According to r2SCAN, rock-salt manganese mononitride (space group No. 225) has a net magnetization of 0.00 μB per atom. At the r²SCAN+rVV10 level, Rb3LiBe4As4 (space group No. 8) shows a net magnetization of 0.00 μB per atom. At the r2SCAN level, TiNi2Cu (space group Pmmn) shows a net magnetization of 0.00 μB per atom. At the r2SCAN level, MgTi2O4 (space group No. 160) shows a net magnetization of 0.00 μB per atom. At the r²SCAN+U level, Ni8O9 (space group No. 71) (remark: the magnetic order is undecided) shows a net magnetization of 0.04 μB per atom. At the rev-vdW-DF2 level, Mg2(OH)3Cl (space group Pm) shows a net magnetization of 0.00 μB per atom. According to r2SCAN, Nb5Ge3C (space group No. 193) has a net magnetization of 0.00 μB per atom. At the r2SCAN level, NaCrO(SO4) (space group No. 15) shows a net magnetization of 0.00 μB per atom. At the r2SCAN level, Hf5Pd14 (space group No. 83) shows a net magnetization of 0.00 μB per atom. According to r2SCAN, Tc3Ge (space group No. 166) has a net magnetization of 0.00 μB per atom. At the r2SCAN level, Lu4YAc3O12 (space group No. 6) shows a net magnetization of 0.00 μB per atom. At the r2SCAN level, NaCa2ZrF8 (space group No. 123) shows a net magnetization of 0.00 μB per atom. According to r²SCAN+rVV10, Cs2NaCeCl6 (space group No. 225) (remark: the magnetic order is undecided) has a net magnetization of 0.10 μB per atom. According to r2SCAN, BaRh6Sb4 (space group No. 187) has a net magnetization of 0.00 μB per atom. According to PBE, Mg2Si (space group Cmcm) has a net magnetization of 0.00 μB per atom. According to r2SCAN, Na15Y3Cu2 (space group No. 123) has a net magnetization of 0.00 μB per atom. At the HSE06 level, CuZn2GaTe4 (space group No. 121) shows a net magnetization of 0.00 μB per atom. At the r2SCAN level, Mg2IrCu (space group No. 225) shows a net magnetization of 0.00 μB per atom. At the r2SCAN level, Lu3PdPt2Sn3 (space group P-62m) shows a net magnetization of 0.00 μB per atom. According to r²SCAN+rVV10, LaAgSb2 (space group No. 129) has a net magnetization of 0.00 μB per atom. According to r²SCAN+rVV10, KTaO3 (space group Pm-3m) has a net magnetization of 0.00 μB per atom. According to r2SCAN, Ba2Mn3As4 (space group No. 72) has a net magnetization of 0.00 μB per atom. At the rev-vdW-DF2 level, RhZr3Te2 (space group No. 99) shows a net magnetization of 0.00 μB per atom. According to r2SCAN, Y2NCl3 (space group C2/c) has a net magnetization of 0.00 μB per atom. At the r²SCAN+rVV10 level, ZrTe3 (space group P21/m) shows a net magnetization of 0.00 μB per atom. At the r²SCAN+U level, Ba2VMoO6 (space group I4/mmm) shows a net magnetization of 0.00 μB per atom. At the r2SCAN level, Rb3AlF6 (space group No. 12) shows a net magnetization of 0.00 μB per atom. At the r2SCAN level, K2V2As2O (space group I4/mmm) (remark: the magnetic order is undecided) shows a net magnetization of 0.55 μB per atom. According to r²SCAN+U, LiZnVF7 (space group No. 2) (remark: the magnetic order is undecided) has a net magnetization of 0.10 μB per atom. At the r²SCAN+U level, CsTlMnO3 (space group No. 11) shows a net magnetization of 0.00 μB per atom. At the r2SCAN level, V2NiAl7 (space group No. 139) shows a net magnetization of 0.00 μB per atom. According to r²SCAN+U, nickel rhodite (NiRh2O4) (space group No. 74) has a net magnetization of 0.00 μB per atom.